Calculated properties

- gas-phase reaction SiHF2CH3 + HF → SiHF3 + CH4: PBE0-D3(BJ)//ωB97X-D3(BJ) (remark: the same calculation in ωB97M-V missed its lab check on activation energies) singlet TS enthalpy relative to isolated reactants (T = 298 K) 121.7 kJ/mol
- exchange reaction NbH3Cl2(g) + SiH4(g) → NbH4Cl(g) + SiH3Cl(g): ωB97M-V//ωB97X-D3(BJ) (remark: not checked against measurements; the saddle lies below the separated products) singlet TS enthalpy relative to isolated reactants (T = 298 K) 71.7 kJ/mol